DFT results

When the trigonal Pt₂AgTe₃ (0001) surface (space group P3̄m1) (15.5 Å film) is calculated with hybrid DFT (HSE06) (remark: doubtful: it includes the strain energy of another functional's geometry), the surface energy σ is 0.10 J m-2. We ran hybrid DFT (HSE06) on the (110) surface of Y4RuNi3 (space group P4/mmm) (9.5 Å film) (remark: doubtful: it includes the strain energy of another functional's geometry) and found that its surface energy σ is 1.31 J m-2.